Re(Ti) in titanium nitride (TiN) (1/16 substitution) was studied in r2SCAN meta-GGA, where its lattice constant a equals 4.243 Å, its mean distance from the doped site to its 6 nearest neighbours equals 2.164 Å and its change in volume per atom equals 0.247 %.
Within r2SCAN meta-GGA, Nb6FeAs2 (P-62m) is found to have a lattice constant a of 7.077 Å, a lattice constant c of 3.429 Å, a density of 8.519 g/cm³, a mean distance to the nearest neighbour of 2.606 Å and a shortest distance between two atoms of 2.455 Å.
Within r2SCAN meta-GGA, Sn substituting for Cu in 3R beta-CuCNS (R3m) (1 in 8) is found to have a lattice constant a of 3.852 Å, a lattice constant c of 16.76 Å, a mean distance from the doped site to its nearest neighbour of 2.158 Å and a change in volume per atom of 5.833 %.
RbNaAgSb (P2₁/m, monoclinic) was studied in r2SCAN meta-GGA, where its lattice constant a equals 5.934 Å, its lattice constant b equals 5.860 Å and its lattice constant c equals 7.596 Å.
Pd(Ir) (site 1 of 2) in Y₂Ir₄RhB₄ (Fmmm, orthorhombic) (1/12 substitution) was studied in r2SCAN meta-GGA, where its lattice constant a equals 5.465 Å, its lattice constant b equals 9.745 Å, its lattice constant c equals 11.33 Å, its mean distance from the doped site to its 4 nearest neighbours equals 2.289 Å and its change in volume per atom equals 0.084 %.
Co₂Pt₃Cu (P4/mmm, tetragonal) was studied in GGA-PBEsol, where its lattice constant a equals 2.685 Å, its lattice constant c equals 10.88 Å, its density equals 16.24 g/cm³, its mean distance to the nearest neighbour equals 2.607 Å and its shortest distance between two atoms equals 2.588 Å.
Ge(In) in Sc₃InGaN₅ (R3m, rhombohedral) (1/4 substitution) was studied in r2SCAN meta-GGA, where its lattice constant a equals 3.167 Å, its lattice constant c equals 38.52 Å, its mean distance from the doped site to its 6 nearest neighbours equals 2.149 Å and its change in volume per atom equals -0.799 %.
Within r2SCAN meta-GGA, Cd substituting for In (next to 1 P and 3 Sb) in In3Ga3PSb5 (Cm) (1 in 9) is found to have a lattice constant a of 14.60 Å, a lattice constant b of 4.363 Å, a lattice constant c of 12.55 Å, a mean distance from the doped site to its 4 nearest neighbours of 2.742 Å and a change in volume per atom of -0.321 %.
La₃IrIn₃Sn₂ (P31m, trigonal) was studied in r2SCAN meta-GGA, where its lattice constant a equals 7.778 Å and its lattice constant c equals 4.607 Å.
Ti(Ca) (site 1 of 3) in Ca₆Si₂O (P2₁/c, monoclinic) (1/24 substitution) was studied in r2SCAN meta-GGA, where its lattice constant a equals 6.739 Å, its lattice constant b equals 6.866 Å, its lattice constant c equals 11.65 Å, its mean distance from the doped site to its nearest neighbour equals 2.247 Å and its change in volume per atom equals -1.582 %.
Within r2SCAN meta-GGA, ordered Cs₀.₅Na₀.₅C (Pbcm, orthorhombic) is found to have a lattice constant a of 8.320 Å, a lattice constant b of 6.895 Å and a lattice constant c of 6.520 Å.
Within r2SCAN meta-GGA, Sb substituting for S (next to 5 Cd and 1 Sn) in Cd3SnS4 (P4/mmm) (1 in 16) is found to have a lattice constant a of 3.954 Å, a lattice constant c of 11.22 Å, a mean distance from the doped site to its 6 nearest neighbours of 2.885 Å and a change in volume per atom of 3.026 %.